We ran HSE06 on Nb on Ti's site in rutile TiO2 (P42/mnm) (remark: this method missed its lab check on levels) and found that its no-phonon line energy for hole trapping by the defect in charge state 0 is 3.15 eV, its relaxation energy for hole capture in charge state 0 is 1.01 eV, its mean phonon energy ħω for hole capture at q = 0 is 80 meV, its HR factor S, lower limit (h⁺ capture, charge state 0) is 12.7, its classical barrier ΔEb for non-radiative hole capture in the 0 charge state is 1.13 eV and its luminescence band maximum for radiative capture of a hole by the defect with charge 0 is 2.14 eV. When Mn at the Hf position in baddeleyite-type HfO2 (charge +1, spin 2, about C1 symmetry, nucleus: O with 3 Hf at 2.14 to 2.19 Å, 2.87 Å from the atom with the most spin) is calculated with HSE06 (remark: the ground state is unsure), the a_iso(¹⁷O) is -12.7 MHz, the anisotropic ¹⁷O hyperfine coupling constant b (A∥ = a + 2b) is -29.7 MHz, the eQV_zz/h at the ¹⁷O nucleus is -12.4 MHz, the electric field gradient asymmetry parameter is 0.07, the spin density integrated over the atom's Voronoi cell is 0.755 electrons and the s-orbital spin population in the atom's PAW sphere is 0.012 electrons.